DFT results

sphalerite-type Ga$_{0.75}$Sc$_{0.25}$N with Al occupying 25% of the cation sublattice, zero stress, one Ga$_{24}$Sc$_{12}$Al$_{12}$N$_{48}$ special quasirandom structure (SQS) / r2SCAN+rVV10 (remark: the same calculation in HSE06 missed its lab check) / calculated E$_{gap}$ (counting any defect levels): 3.2 eV
dissociative electron attachment to gas-phase SnCl$_2$(NH$_2$)$_2$ producing SnCl$_2$(NH$_2$)⁻ and NH$_2$ / B2GP-PLYP-D3(BJ)//ωB97X-D3(BJ) (remark: not checked against measurements) / thermochemical threshold at 0 K: -0.43 eV
monoclinic HfO$_2$, V$_\text{Hf}$ defect, total spin moment of 1 μB in the -1 charge state and 0 μB in the -2 charge state, with a metastable structure in the -2 charge state / HISS (remark: one charge is never the lowest (negative U); one vibration describes it poorly; the host also self-traps holes; from an extrapolated curve; such barriers missed their lab check, and real ones can be far lower) / classical hole capture barrier at charge -2 from the configuration coordinate diagram: 0.27 eV
Si(100)-(2×1)-H with singly H-terminated dimer atoms, reaction Si-H* + MoCl5 → Si-MoCl4* + HCl (ligand exchange on a hydrogen-ended surface), 1.18 nm² supercell / transition-state theory on r2SCAN+rVV10 (remark: not checked against measurements) / log₁₀ of the rate of crossing the barrier from the gas, per free site, in s⁻¹, at p = 1 Torr and T = 100 °C: -0.2 / log₁₀ of the rate of crossing the barrier from the gas, per free site, in s⁻¹, at p = 1 Torr and T = 200 °C: -0.1 / log₁₀ of the rate of crossing the barrier from the gas, per free site, in s⁻¹, at p = 1 Torr and T = 300 °C: -0.1 / log₁₀ of the rate of crossing the barrier from the gas, per free site, in s⁻¹, at p = 1 Torr and T = 400 °C: 0.0 / log10[k(100 °C)/s⁻¹], starting from the adsorbed state: 3.4 / log10[k(200 °C)/s⁻¹], starting from the adsorbed state: 5.4
a free-standing (001) film of 6 cation layers cut from monoclinic (P21/c) ZrO2, at +3% biaxial strain, bare / PBEsol on r2SCAN+rVV10 geometries (remark: not checked against measurements) / surface energy per unit area (mean of both faces, relative to the equally strained crystal): 1.5 J/m2 / energy relative to the unstrained bulk monoclinic (P21/c) phase: 537.8 meV per cation / total energy of the uncleaved crystal at matching strain relative to that of undeformed monoclinic bulk (space group P21/c): 84.4 meV per cation / absolute vacuum-level difference between the two surfaces: 0.00 eV
hydrogenated amorphous silicon carbonitride (SiCN:H) with 21% H (modelled as Si46N32C26H28), reaction Si-C + NH3 → Si-NH2 + H-C of one molecule with one Si-C bond, at one 1.92 Å bond picked for a low transition state, with the attacked Si bonded to 1 H, 1 N and 2 C, and the leaving C to 1 H and 3 Si at angles of 97°, 112° and 133° to the bond / r2SCAN+rVV10 (remark: the glass is a bond-switching model; this glass's gap and easiest reactions may be those of defects) / calculated Γ-point band gap of the cell before the molecule is introduced: 3.15 eV / calculated Γ-point band gap of the supercell in the pre-reaction complex: 3.11 eV / calculated zone-centre energy gap of the cell at the reaction's saddle point: 2.74 eV / calculated band gap E$_g$ of the simulation cell (Γ point, product): 2.95 eV
amorphous In-Ga-Zn-O (In:Ga:Zn = 1:3:2), Ga atom (bonded to 4 O; 3.19 Å from the defect) at an O vacancy (charge 0; the missing O was bonded to 1 In and 3 Ga; nearest metals Ga at 1.4 Å, Ga at 1.5 Å, Ga at 2.4 Å, In at 2.4 Å and Ga at 3.2 Å) / r2SCAN (remark: not checked against measurements; a learned potential made the glass; with the core hole its sign may differ) / initial-state Ga 1s core-level binding energy shift relative to the Ga average in the defect-free film: 0.35 eV / Ga 1s BE shift (initial state only, same atom, defective minus pristine): 0.03 eV
Cu substituting for one Sc atom at a depth of 2.6 Å in Sc-terminated ScSi(010), axes c < a < b / rev-vdW-DF2 (remark: this method missed its lab check on pure metals; reference state: run without spin, though it may be magnetic) / energy change on moving the impurity to this site from an equivalent site 4.8 Å below the surface: -0.01 eV
amorphous In-Ga-Zn-O (In:Ga:Zn = 2:1:1), In atom (bonded to 6 O at 2.10 to 2.38 Å), no defects, quench #7 / HSE06 on r2SCAN geometries (remark: such values missed their lab check, which had only other elements; a learned potential made the glass) / ¹¹⁵In quadrupole coupling C_Q (eQV_zz/h): -254 MHz
an isolated pair of neutral As and Se atoms, lowest electronic state found, the interaction energy over the bare nuclei's repulsion / scalar-relativistic r2SCAN (remark: not checked against measurements) / φ(r = 0.6 Å): 0.0376 / φ(r = 0.7 Å): 0.0246 / φ(r = 0.8 Å): 0.0161 / φ(r = 0.9 Å): 0.0110 / φ(r = 1 Å): 0.00768 / φ(r = 1.1 Å): 0.00543
In$_2$O$_3$ in the amorphous state, O atom (bonded to 3 In; 2.82 Å from the defect) at an O vacancy holding one H (charge +1; as H on metal; the missing O was bonded to 3 In; nearest metals In at 2.3 Å, In at 2.7 Å, In at 2.8 Å, In at 2.8 Å and In at 3.6 Å) / r2SCAN (remark: not checked against measurements; a learned potential made the glass; without the cell's charged background, about 0.2 eV higher per unit of positive charge; with the core hole its sign may differ) / initial-state O 1s core-level binding energy shift relative to the O average in the defect-free film: -0.58 eV / O 1s BE shift (initial state only, same atom, defective minus pristine): 0.17 eV
stack of α-In2Se3-type In2S3 (fourfold side down), α-In2Se3-type In2S3 (fourfold side down) and α-In2Se3-type In2S3 (fourfold side up) (bottom to top) in AbBcA BaAcB AcBbA stacking, sites labeled bottom to top, uppercase for anions and lowercase for cations / optB86b-vdW (remark: not checked against measurements; rough, as the gap is nearly or fully closed) / vertical distance between the adjacent surface atomic planes of layers 1 and 2, counted from the bottom: 2.932 Å / vertical distance between the adjacent surface atomic planes of layers 2 and 3, counted from the bottom: 2.820 Å